Q: What does r2SCAN+rVV10 give for wurtzite AlN with In on 8.33% of the cation sites and La on 8.33% of the cation sites (stress-free, one quasi-random Al40In4La4N48 cell)?
A: The mean in-plane Born effective charge of Al (plane normal to c) is 2.59 e, the mean c-axis Born effective charge of Al is 2.71 e, the mean in-plane Born effective charge of In (plane normal to c) is 2.72 e, the mean c-axis Born effective charge of In is 2.95 e, the mean in-plane Born effective charge of La (plane normal to c) is 3.80 e and the mean c-axis Born effective charge of La is 3.82 e.